monoclinic ZrO2 (space group P21/c), Ti on Zr's site next to interstitial O, charge +1, spin 1/2, about C1 symmetry, nucleus: Zr with 8 O at 2.05 to 2.78 Å, 2.78 Å from the atom with the most spin by HSE06 (remark: the isotropic part lacks core polarization) → axial ⁹¹Zr hyperfine coupling b (A∥ = a + 2b) -1.65 MHz
HfZrO4 (space group Pc), Al on Zr's site next to La on Hf's site, polar orthorhombic phase, Hf and Zr in alternate (001) planes, charge -1, spin 1/2, about C1 symmetry, nucleus: Zr with 7 O at 2.02 to 2.36 Å, 3.66 Å from the atom with the most spin by DD-PBE0 on HSE06 geometries (remark: this charge is never the stable one; the isotropic part lacks core polarization) → axial ⁹¹Zr hyperfine coupling b (A∥ = a + 2b) -1.52 MHz